{"formula": "monoclinic (P21/c) Hf0.5Zr0.5O2 with La on 12.5% of the cation sites and Mo on 6.25% of the cation sites", "case": "stress-free, one quasi-random Hf13Zr13La4Mo2O64 cell", "xc": "r²SCAN+rVV10", "remark": "the monoclinic phase is strongly distorted", "ECN(La)": 6.8, "average first-shell bond length of La [Å]": 2.398, "ECN(Hf)": 6.1, "average first-shell bond length of Hf [Å]": 2.110, "ECN(Zr)": 6.1, "average first-shell bond length of Zr [Å]": 2.126}